Simulation summary

According to PET-OMAD-S+D3(BJ) (machine-learned potential), an As-on-S substitution (site 2 of 5) in Hg2Zn3S5 in Cm (1 in every 15 substituted) has a substitution energy of 2.58 eV.